Simulation summary

gaseous Co(SiH3)(CO)3, name: tricarbonyl(silyl)cobalt
functional: binary-encounter-Bethe (BEB) theory on Hartree-Fock orbitals with an ωB97M-V threshold
remark: not checked against measurements; its ionization threshold is unsure; Hartree-Fock's electronic state may differ from DFT's
peak electron-impact TICS: 14.1 Å²
electron energy at which the ionization cross section peaks: 96 eV

gaseous P(SH), name: (sulfanyl)phosphorus
functional: binary-encounter-Bethe (BEB) theory on Hartree-Fock orbitals with an ωB97M-V threshold
remark: not checked against measurements; a ground state's spin is unsure
peak electron-impact TICS: 7.74 Å²
electron energy at which the ionization cross section peaks: 58 eV

gaseous Ga(OH2), name: aquagallium
functional: binary-encounter-Bethe (BEB) theory on Hartree-Fock orbitals with an ωB97M-V threshold
remark: not checked against measurements
peak electron-impact TICS: 7.07 Å²
electron energy at which the ionization cross section peaks: 55 eV

gaseous 2-C5F8, name: octafluoro-2-pentyne
functional: binary-encounter-Bethe (BEB) theory on Hartree-Fock orbitals with an ωB97M-V threshold
peak electron-impact TICS: 13.9 Å²

gaseous HfCpBr2, name: dibromo(cyclopentadienyl)hafnium
functional: binary-encounter-Bethe (BEB) theory on Hartree-Fock orbitals with an ωB97M-V threshold
remark: not checked against measurements; Hartree-Fock's electronic state may differ from DFT's
peak electron-impact TICS: 22.4 Å²
electron energy at which the ionization cross section peaks: 67 eV

gaseous Rh(SiH3)(CO)4, name: tetracarbonyl(silyl)rhodium
functional: binary-encounter-Bethe (BEB) theory on Hartree-Fock orbitals with an ωB97M-V threshold
remark: not checked against measurements; Hartree-Fock's electronic state may differ from DFT's
peak electron-impact TICS: 18.8 Å²
electron energy at which the ionization cross section peaks: 88 eV

gaseous SiH3(NHtBu), name: (tert-butylamino)silane
functional: binary-encounter-Bethe (BEB) theory on Hartree-Fock orbitals with an ωB97M-V threshold
remark: not checked against measurements
peak electron-impact TICS: 16.8 Å²
electron energy at which the ionization cross section peaks: 74 eV

gaseous GeH(OMe), name: hydrido(methoxo)germanium
functional: binary-encounter-Bethe (BEB) theory on Hartree-Fock orbitals with an ωB97M-V threshold
remark: not checked against measurements
peak electron-impact TICS: 8.16 Å²
electron energy at which the ionization cross section peaks: 70 eV

gaseous BBr, name: boron monobromide
functional: binary-encounter-Bethe (BEB) theory on Hartree-Fock orbitals with an ωB97M-V threshold
remark: not checked against measurements
peak electron-impact TICS: 5.91 Å²
electron energy at which the ionization cross section peaks: 62 eV

gaseous BaS, name: barium monosulfide
functional: binary-encounter-Bethe (BEB) theory on Hartree-Fock orbitals with an ωB97M-V threshold
remark: not checked against measurements; too low, as an outer core shell is left out
peak electron-impact TICS: 14.8 Å²
electron energy at which the ionization cross section peaks: 36 eV

gaseous Te(NMe2), name: (dimethylamido)tellurium
functional: binary-encounter-Bethe (BEB) theory on Hartree-Fock orbitals with an ωB97M-V threshold
remark: not checked against measurements; its ionization threshold is unsure
peak electron-impact TICS: 13.0 Å²
electron energy at which the ionization cross section peaks: 64 eV

gaseous Al(NH2), name: amidoaluminium
functional: binary-encounter-Bethe (BEB) theory on Hartree-Fock orbitals with an ωB97M-V threshold
remark: not checked against measurements
peak electron-impact TICS: 6.27 Å²
electron energy at which the ionization cross section peaks: 57 eV

gaseous C5F12, name: perfluoropentane
functional: binary-encounter-Bethe (BEB) theory on Hartree-Fock orbitals with an ωB97M-V threshold
remark: its ionization threshold is unsure
peak electron-impact TICS: 16.9 Å²

gaseous ZrCpCl2, name: dichloro(cyclopentadienyl)zirconium
functional: binary-encounter-Bethe (BEB) theory on Hartree-Fock orbitals with an ωB97M-V threshold
remark: not checked against measurements; Hartree-Fock's electronic state may differ from DFT's
peak electron-impact TICS: 20.7 Å²
electron energy at which the ionization cross section peaks: 72 eV

gaseous Cr(acac)3, name: tris(acetylacetonato)chromium
functional: binary-encounter-Bethe (BEB) theory on Hartree-Fock orbitals with an ωB97M-V threshold
remark: not checked against measurements; its ionization threshold is unsure; Hartree-Fock's electronic state may differ from DFT's
peak electron-impact TICS: 44.9 Å²
electron energy at which the ionization cross section peaks: 84 eV

gaseous Rh(NMe2)2, name: bis(dimethylamido)rhodium
functional: binary-encounter-Bethe (BEB) theory on Hartree-Fock orbitals with an ωB97M-V threshold
remark: not checked against measurements; its ionization threshold is unsure; Hartree-Fock's electronic state may differ from DFT's
peak electron-impact TICS: 21.0 Å²
electron energy at which the ionization cross section peaks: 78 eV

gaseous Mg(OH)(OiPr), name: hydroxo(isopropoxo)magnesium
functional: binary-encounter-Bethe (BEB) theory on Hartree-Fock orbitals with an ωB97M-V threshold
remark: not checked against measurements
peak electron-impact TICS: 14.3 Å²
electron energy at which the ionization cross section peaks: 78 eV

gaseous SbI, name: antimony monoiodide
functional: binary-encounter-Bethe (BEB) theory on Hartree-Fock orbitals with an ωB97M-V threshold
remark: not checked against measurements
peak electron-impact TICS: 10.7 Å²
electron energy at which the ionization cross section peaks: 48 eV

gaseous CoF(CO)3, name: tricarbonylfluorocobalt
functional: binary-encounter-Bethe (BEB) theory on Hartree-Fock orbitals with an ωB97M-V threshold
remark: not checked against measurements; Hartree-Fock's electronic state may differ from DFT's; a ground state's spin is unsure
peak electron-impact TICS: 10.6 Å²
electron energy at which the ionization cross section peaks: 113 eV

gaseous MoF3Cl, name: chlorotrifluoromolybdenum
functional: binary-encounter-Bethe (BEB) theory on Hartree-Fock orbitals with an ωB97M-V threshold
remark: not checked against measurements; Hartree-Fock's electronic state may differ from DFT's
peak electron-impact TICS: 9.33 Å²
electron energy at which the ionization cross section peaks: 100 eV

gaseous ZrF2Cl, name: chlorodifluorozirconium
functional: binary-encounter-Bethe (BEB) theory on Hartree-Fock orbitals with an ωB97M-V threshold
remark: not checked against measurements; Hartree-Fock's electronic state may differ from DFT's
peak electron-impact TICS: 8.61 Å²
electron energy at which the ionization cross section peaks: 88 eV

gaseous WO2I, name: iododioxotungsten
functional: binary-encounter-Bethe (BEB) theory on Hartree-Fock orbitals with an ωB97M-V threshold
remark: not checked against measurements; Hartree-Fock's electronic state may differ from DFT's
peak electron-impact TICS: 10.8 Å²
electron energy at which the ionization cross section peaks: 76 eV

gaseous ZnEt(NEt2), name: (diethylamido)(ethyl)zinc
functional: binary-encounter-Bethe (BEB) theory on Hartree-Fock orbitals with an ωB97M-V threshold
remark: not checked against measurements
peak electron-impact TICS: 21.5 Å²
electron energy at which the ionization cross section peaks: 76 eV

gaseous Mg(SMe)2, name: bis(methanethiolato)magnesium
functional: binary-encounter-Bethe (BEB) theory on Hartree-Fock orbitals with an ωB97M-V threshold
remark: not checked against measurements
peak electron-impact TICS: 16.8 Å²
electron energy at which the ionization cross section peaks: 60 eV

gaseous Hf(NMe2)(OH), name: (dimethylamido)(hydroxo)hafnium
functional: binary-encounter-Bethe (BEB) theory on Hartree-Fock orbitals with an ωB97M-V threshold
remark: not checked against measurements; Hartree-Fock's electronic state may differ from DFT's
peak electron-impact TICS: 14.7 Å²
electron energy at which the ionization cross section peaks: 70 eV

gaseous BO(OH), name: hydroxooxoboron
functional: binary-encounter-Bethe (BEB) theory on Hartree-Fock orbitals with an ωB97M-V threshold
remark: not checked against measurements
peak electron-impact TICS: 4.47 Å²
electron energy at which the ionization cross section peaks: 96 eV

gaseous PdH, name: palladium monohydride
functional: binary-encounter-Bethe (BEB) theory on Hartree-Fock orbitals with an ωB97M-V threshold
remark: not checked against measurements; Hartree-Fock's electronic state may differ from DFT's
peak electron-impact TICS: 6.24 Å²
electron energy at which the ionization cross section peaks: 76 eV

gaseous AuCl(PMe3), name: chloro(trimethylphosphine)gold
functional: binary-encounter-Bethe (BEB) theory on Hartree-Fock orbitals with an ωB97M-V threshold
remark: not checked against measurements; Hartree-Fock's electronic state may differ from DFT's
peak electron-impact TICS: 20.9 Å²
electron energy at which the ionization cross section peaks: 72 eV

gaseous CuCp(SMe2), name: (cyclopentadienyl)(dimethyl sulfide)copper
functional: binary-encounter-Bethe (BEB) theory on Hartree-Fock orbitals with an ωB97M-V threshold
remark: not checked against measurements; its ionization threshold is unsure; Hartree-Fock's electronic state may differ from DFT's
peak electron-impact TICS: 22.4 Å²
electron energy at which the ionization cross section peaks: 82 eV

gaseous WPhF5, name: pentafluoro(phenyl)tungsten
functional: binary-encounter-Bethe (BEB) theory on Hartree-Fock orbitals with an ωB97M-V threshold
remark: not checked against measurements; Hartree-Fock's electronic state may differ from DFT's
peak electron-impact TICS: 18.8 Å²
electron energy at which the ionization cross section peaks: 96 eV

gaseous ReO(NMe2), name: (dimethylamido)oxorhenium
functional: binary-encounter-Bethe (BEB) theory on Hartree-Fock orbitals with an ωB97M-V threshold
remark: not checked against measurements; Hartree-Fock's electronic state may differ from DFT's
peak electron-impact TICS: 13.7 Å²
electron energy at which the ionization cross section peaks: 78 eV

gaseous WHF4, name: tetrafluorohydridotungsten
functional: binary-encounter-Bethe (BEB) theory on Hartree-Fock orbitals with an ωB97M-V threshold
remark: not checked against measurements; Hartree-Fock's electronic state may differ from DFT's
peak electron-impact TICS: 7.69 Å²
electron energy at which the ionization cross section peaks: 116 eV